Computed values

Calculations on an O atom (neighbours Ga at 1.83 Å (which has 4 O), Ga at 1.86 Å (5 O), Zn at 1.95 Å (3 O)) in low-density non-crystalline InGaZnO4 (mass density 5.24 g/cm³) (defect-free, quenched sample 3, 1 eV broadening, energy scale calibrated to ZnO's measured peak) with r2SCAN with half a core hole (remark: such values missed their lab check; a learned potential made the glass) yield a photon energy at which the O K-edge absorption cross section first reaches 0.25 Mb of 532.55 eV, an O K-edge absorption centroid position in the 528–548 eV window of 539.37 eV, an O K-edge XAS peak position (1st of 2 peaks) of 536.8 eV and a photon energy of O K-edge absorption peak 2 of 2 of 539.4 eV.